Q: What does r²SCAN give for TcW3 (space group No. 225)?
A: The magnetic moment is 0.00 μB/atom.

Task: estimate the r²SCAN result for Sr6YGa(BO3)6 (space group R-3).
Answer: magnetic moment 0.00 μB/atom

Task: estimate the r²SCAN+rVV10 result for NbRhGe (space group Pnma).
Answer: magnetic moment 0.00 μB/atom

Task: estimate the r²SCAN+rVV10 result for ZnCuSc2 (space group No. 225).
Answer: magnetic moment 0.00 μB/atom